First-principles data

PBE0@PBE predicts that a Cl substitutional on O (site 2 of 2) in orthorhombic ordered Sn0.5Si0.5O2 (C2221, orthorhombic) (x_Cl = 6.25%) has a calculated gap between filled and empty levels of 2.192 eV, a net spin moment of the cell of 1 μB and a largest spin moment on one atom of 0.251 μB.

r²SCAN+D4 gives a Cu substitutional on Zn (site 2 of 2) in trigonal MgCd3Zn2O6 (P3m1, trigonal) (x_Cu = 25%) a calculated gap between filled and empty levels of 0.000 eV.

DFT (PBEsol) predicts that monoclinic NbP2 (niobium diphosphide) (C2/m, monoclinic) has a calculated gap between filled and empty levels of 0.000 eV.

DFT-LDA predicts that a neutral Si-on-Ge antisite in cubic ordered Sn0.125Si0.375Ge0.5 (P-43m, cubic) (supercell of 32 atoms) has a calculated gap between filled and empty levels of 0.199 eV.

HSE06 hybrid DFT predicts that a neutral Bi vacancy in rhombohedral LiBiO3 (lithium bismuthate) (R-3, rhombohedral) (supercell of 40 atoms) has a calculated gap between filled and empty levels of 1.234 eV, a net spin moment of the cell of 5 μB and a largest spin moment on one atom of 0.721 μB.

HSE06 hybrid DFT gives trigonal ordered InAs0.5Sb0.5 (P3m1, trigonal) a calculated gap between filled and empty levels of 0.195 eV.

DFT-LDA gives a neutral Ga-on-Al antisite in triclinic ordered In0.25Ga0.5Al0.25Sb (P1, triclinic) (supercell of 32 atoms) a calculated gap between filled and empty levels of 0.036 eV.

DFT (PBE) predicts that F substituting for O (next to 1 Cd, 2 Mg and 1 Zn) in MgCdZn2O4 (Pm) (25% F) has a calculated gap between filled and empty levels of 0.000 eV.

r²SCAN+rVV10 gives a neutral Sb vacancy in rhombohedral NiFeSb (R3m, rhombohedral) (supercell of 24 atoms) a calculated gap between filled and empty levels of 0.000 eV.

r²SCAN+D3(BJ) predicts that a Bi substitutional on Se (next to 1 Cd and 3 Hg) in orthorhombic ordered Cd0.5Hg0.5Se (Pmn21, orthorhombic) (x_Bi = 25%) has a calculated gap between filled and empty levels of 0.000 eV.

HSE06 hybrid DFT gives monoclinic Al2B3N4P (Cm, monoclinic) a calculated gap between filled and empty levels of 1.055 eV.

DFT (PBE) gives Zn substituting for Al in In3BiAlSb3 (R3m) (1 in 4) a calculated gap between filled and empty levels of 0.000 eV.

WC gives hexagonal ordered Sn0.5Ge0.5 (P63mc, hexagonal) a calculated gap between filled and empty levels of 0.000 eV.

PBE+D3(BJ) gives a neutral H interstitial defect in zinc-blende cadmium(II) oxide (supercell of 32 atoms) a calculated gap between filled and empty levels of 0.000 eV.

r²SCAN+rVV10 predicts that a Ga substitutional on W (site 3 of 4) in monoclinic ordered WS1.75Se0.25 (Pm, monoclinic) (x_Ga = 12.5%) has a calculated gap between filled and empty levels of 0.000 eV.

DFT (PBE) gives a Pb substitutional on In in wurtzite indium(III) nitride (x_Pb = 25%) a calculated gap between filled and empty levels of 0.000 eV.

B3LYP predicts that a neutral Ga self-interstitial in trigonal Cu2ScGaO4 (P-3m1, trigonal) (supercell of 32 atoms) has a calculated gap between filled and empty levels of 0.000 eV.

r2SCAN meta-GGA predicts that a Se substitutional on N (next to 6 Sc) in tetragonal YSc2N3 (P4/mmm, tetragonal) (x_Se = 8.33%) has a calculated gap between filled and empty levels of 0.000 eV.

DFT (PBEsol) gives a neutral Sb-on-Al antisite in InAlSb2 (Pmn21) (32-atom cell) a calculated gap between filled and empty levels of 0.091 eV.

r2SCAN meta-GGA predicts that a Ti substitutional on Ta (site 2 of 2) in monoclinic ordered Ta0.5Nb0.5P (Cm, monoclinic) (x_Ti = 25%) has a calculated gap between filled and empty levels of 0.000 eV.

DFT (PBE) gives an As substitutional on Te (next to 3 W) in trigonal ordered W0.5Mo0.5STe (P3m1, trigonal) (1 in every 8 substituted) a calculated gap between filled and empty levels of 0.000 eV.

HSE06@PBE predicts that Sb4SeTe5 (C2/m) has a calculated gap between filled and empty levels of 0.000 eV.

HSE06@PBE predicts that a neutral N self-interstitial in zinc-blende aluminum nitride (supercell of 54 atoms) has a calculated gap between filled and empty levels of 2.391 eV, a net spin moment of the cell of 1 μB and a largest spin moment on one atom of 0.241 μB.

HSE06+D3(BJ) predicts that a N substitutional on C (site 1 of 5) in trigonal SnC (tin carbide) (P3m1, trigonal) (x_N = 20%) has a calculated gap between filled and empty levels of 0.000 eV.

DFT (PBE) predicts that a neutral In vacancy (site 3 of 3) in rhombohedral ordered In0.75Al0.25As (R3m, rhombohedral) (supercell of 32 atoms) has a calculated gap between filled and empty levels of 0.000 eV.

PBE+D3(BJ) gives a neutral S vacancy in hexagonal MoSSe (P-6m2, hexagonal) (supercell of 24 atoms) a calculated gap between filled and empty levels of 0.035 eV.

r2SCAN meta-GGA predicts that Te substituting for Sb (site 1 of 4) in In2PSb (Pmm2) (12.5% Te) has a calculated gap between filled and empty levels of 0.000 eV.

HSE06 hybrid DFT predicts that a Cu substitutional on Mg (site 2 of 3) in monoclinic Mg5ZnO6 (C2/m, monoclinic) (x_Cu = 20%) has a calculated gap between filled and empty levels of 2.572 eV, a net spin moment of the cell of 1 μB and a largest spin moment on one atom of 0.739 μB.

DFT-LDA predicts that a N substitutional on O (site 6 of 6) in β′-molybdic oxide (1 in every 24 substituted) has a calculated gap between filled and empty levels of 0.177 eV.

DFT-LDA predicts that cubic Cs2TlFeF6 (Fm-3m, cubic) (remark: doubtful) has a calculated gap between filled and empty levels of 0.087 eV.

DFT-LDA predicts that a Cl substitutional on Se (next to 3 Ga) in trigonal ordered In0.75Ga0.25Te0.5Se0.5 (P3m1, trigonal) (1 in every 8 substituted) (remark: doubtful: the moment doesn't fit the electron count, so bands are partly filled on this k-mesh) has a calculated gap between filled and empty levels of 0.000 eV.

TPSS predicts that a neutral Sb vacancy in tetragonal TaFeSb (I-4m2, tetragonal) (-0.5% biaxial epitaxial strain on (001) (ordered-phase indexing), 24-atom simulation cell) has a calculated gap between filled and empty levels of 0.000 eV.